Calculations on hexagonal La$_{3}$Y$_{2}$Sn$_{3}$ (space group P6$_{3}$/mcm) with DFT-LDA yield a N(E) within ~0.4 eV of E$_{F}$ of 0.953 states/eV per atom.
With r²SCAN, we obtain for Ni substituting for Rh in ScRh2CoB (space group P4/mmm) (1 in 12) a N(E) within ~0.4 eV of E$_{F}$ of 0.307 states/eV per atom, an electron spin polarization in an energy window around E$_{F}$ of -58.14 %, a total magnetic moment per cell of 5.135 μB and a largest single-site spin moment (m$_{max}$) of 1.164 μB.
With r²SCAN, we obtain for Sc substituting for Cr in rock-salt CrN (space group Fm-3m) (1 in 16) (remark: not the ground state) a lattice parameter along the a axis of 4.199 Å, a ⟨d$_{NN}$⟩ (dopant site, 6-fold coordination) of 2.168 Å and a change in cell volume per atom of 1.216 %.
Calculations on a (001)-oriented surface of monoclinic Pd$_{6}$CuGa$_{5}$ (space group P2/m) (thickness t = 18.4 Å) with HSE yield a calculated band gap of 0.0 eV.
Calculations on a neutral Ga vacancy (next to 4 P) in Ga8P3As3Sb2 (space group Amm2) (32-atom cell, from the pure elements) with GGA-PBEsol (remark: doubtful) yield a formation energy E$_{f}$ of 3.5 eV.
Calculations on a (100)-oriented surface of triclinic CsVS$_{3}$ (space group P-1) (thickness t = 10.3 Å) with HSE yield a net magnetization of 0.1 Bohr magnetons per atom.
Calculations on a (100)-oriented surface of tetragonal Ir$_{8}$Rh (space group I4/mmm) (thickness t = 12.2 Å) with HISS yield an electron work function of 4.7 eV.
With HSE, we obtain for the Mn$_\text{Ni}$ defect in rhombohedral Mg$_{2}$Ni$_{3}$As (space group R-3m) (site fraction 1/12) (remark: doubtful: it includes the strain energy of another functional's geometry) a substitutional energy of 0.7 eV.
With GGA-PBEsol, we obtain for the neutral Au$_\text{Zn}$ defect in rhombohedral PdAu$_{2}$Zn$_{2}$ (space group R-3m) (simulation box of 35 atoms) a N(E) within ~0.4 eV of E$_{F}$ of 0.242 states/eV per atom.
Calculations on the (10-10) surface of BaPt2CuGa4 (space group R-3m) (4.9 Å film) with HSE (remark: doubtful) yield a N(E) within ~0.2 eV of E$_{F}$ of 0.320 states/eV per atom.
Calculations on HfPt2Au (space group P4/mmm) with HSE (remark: doubtful: it includes the strain energy of another functional's geometry) yield a formation enthalpy of -0.9 eV/atom.
Calculations on monoclinic NbMo$_{2}$Al$_{8}$ (space group C2/m) with GGA-PBEsol yield a θ$_{D}$ from elastic constants of 586.8 K.